We ran MACE-MPA-0 (machine-learned potential) on TiZr2Hf3N6(100) surface [C2/m, #12] (t_film = 4.7 Å) and found that its surface energy σ is 2.56 J m⁻².
We ran PET-MAD-S 1.6 (machine-learned potential) on the (001) surface of Zr2Ti3N5 [C2/m] (19.5 Å film) and found that its surface energy σ is 2.01 J m⁻².
When VZrP(100) surface [Pnma, #62] (t_film = 6.6 Å) is calculated with r2SCAN (remark: doubtful: it includes the strain energy of another functional's geometry), the surface energy σ is 2.46 J m⁻².
We ran PBE+D3(BJ) on AlGa2SbAs2(010) surface [Imm2, #44] (t_film = 8.3 Å) (remark: doubtful: it includes the strain energy of another functional's geometry) and found that its surface energy σ is 0.76 J m⁻².
When 4H-Ag(0001) surface (t_film = 4.7 Å) is calculated with LDA (remark: doubtful: it includes the strain energy of another functional's geometry), the surface energy σ is 1.18 J m⁻². Experimentally, Ag (Fm-3m) has a mean surface energy of 1.14 J/m² (crystal-vapour).
When B2 MoW(110) surface (t_film = 8.9 Å) is calculated with PET-OMat-S (machine-learned potential), the surface energy σ is 3.00 J m⁻².
We ran PBEsol on AlMn2Ta(110) surface [Fm-3m, #225] (t_film = 4.2 Å) and found that its surface energy σ is 2.61 J m⁻².
When GaInN2(010) surface [Cm, #8] (t_film = 8.4 Å) is calculated with PET-OMat-S (machine-learned potential), the surface energy σ is 1.33 J m⁻².
When the (11-20) surface of AlIr [R-3m] (5.6 Å film) is calculated with PET-MAD-S 1.6 (machine-learned potential), the surface energy σ is 2.31 J m⁻².
We ran MACE-MPA-0 (machine-learned potential) on PtZrGe2(100) surface [Pmn21, #31] (t_film = 8.2 Å) and found that its surface energy σ is 1.24 J m⁻².
When NiRuSi2(010) surface [Pmn21, #31] (t_film = 10.9 Å) is calculated with MACE-MPA-0 (machine-learned potential), the surface energy σ is 2.39 J m⁻².
We ran LDA on CdTe(110) surface (t_film = 9.4 Å) (remark: doubtful: it includes the strain energy of another functional's geometry) and found that its surface energy σ is 0.34 J m⁻².